Computed values

According to r2SCAN, PdAg2Sn4 (R-3m) has a lowest zone-center optical phonon frequency (negative if imaginary) of 35.80 cm⁻¹.

According to PBEsol, monoclinic BiSbS3 (P21/m, monoclinic) has a lowest zone-center optical phonon frequency (negative if imaginary) of -33.17 cm⁻¹.

According to HSE12s, L10 VPt (under biaxial strain of +4.5% in the (100) plane, other dimensions fixed) has a lowest zone-center optical phonon frequency (negative if imaginary) of 132.2 cm⁻¹.

According to PET-OMat-S (machine-learned potential), tetragonal ZnSnBi2 (I-42d, tetragonal) (-0.75% uniaxial strain parallel to [001]) has a lowest zone-center optical phonon frequency (negative if imaginary) of 32.17 cm⁻¹.

At the PBEsol level, Au2NiIn (I-4m2) shows a lowest zone-center optical phonon frequency (negative if imaginary) of 91.17 cm⁻¹, a phonon resistivity ρph perpendicular to c at room temperature of 13.48 μΩ cm, a ρph(300 K) along c of 8.218 μΩ cm, a λep of 0.317 and an electron mean free path at room temperature of 9.378 nm.

At the r2SCAN level, B1 gallium mononitride (-1% uniaxial strain parallel to [001]) shows a lowest zone-center optical phonon frequency (negative if imaginary) of 243.2 cm⁻¹, a direction-averaged lattice contribution to the thermal conductivity at room temperature of 12.64 W/(m·K), a lattice thermal conductivity perpendicular to the c axis at room temperature of 12.48 W/(m·K), a κph ∥ c at room temperature of 12.95 W/(m·K) and an average lattice thermal conductivity of the isotopically pure crystal at room temperature of 12.71 W/(m·K). In experiments on GaN (P63mc), the thermal conductivity is 2 W/(cm K) (single crystal, 1e+18 carriers per cm³, in the basal plane, 298 K, n-type, laser flash). In experiments on unstrained GaN (wurtzite, P63mc), the thermal conductivity is 2.25 W/(cm K) (300 K) and the thermal conductivity is 225 W/(m K) (along c, low defect density, natural isotopes).

According to PET-MAD-S 1.6 (machine-learned potential), tetragonal Sc2Au2CdCu (I4/mmm, tetragonal) has a lowest zone-center optical phonon frequency (negative if imaginary) of 32.35 cm⁻¹.

According to PBEsol, BaHOBr (P63mc) has a lowest zone-center optical phonon frequency (negative if imaginary) of 19.46 cm⁻¹, a mean clamped-ion dielectric constant of 3.115, a long-wavelength index of refraction (isotropic average) of 1.765 and a linear birefringence (e-ray index minus o-ray index) of 0.001.

According to r2SCAN, columbite-type tin(IV) oxide has a lowest zone-center optical phonon frequency (negative if imaginary) of 144.4 cm⁻¹, a mean clamped-ion dielectric constant of 4.210 and a long-wavelength index of refraction (isotropic average) of 2.052. Experiment gives SnO2 (rutile, P42/mnm) an electronic permittivity of 4 and a refractive index of 2.006.

At the r2SCAN level, tetragonal CsNaLiTaS4 (I-4, tetragonal) shows a lowest zone-center optical phonon frequency (negative if imaginary) of 54.63 cm⁻¹, a mean clamped-ion dielectric constant of 3.777, a long-wavelength index of refraction (isotropic average) of 1.944 and a linear birefringence (e-ray index minus o-ray index) of 0.039.

At the vdW-DF2 level, TiS (P63/mmc) (-3.6% uniaxial strain along [1-100]) shows a lowest zone-center optical phonon frequency (negative if imaginary) of 203.5 cm⁻¹.

At the SOGGA level, tetragonal Fr2CdH4 (I4/mmm, tetragonal) (lattice fixed to that of Fr2MgH4) shows a lowest zone-center optical phonon frequency (negative if imaginary) of 50.95 cm⁻¹, a mean clamped-ion dielectric constant of 5.583, a long-wavelength index of refraction (isotropic average) of 2.363 and a linear birefringence (e-ray index minus o-ray index) of -0.235.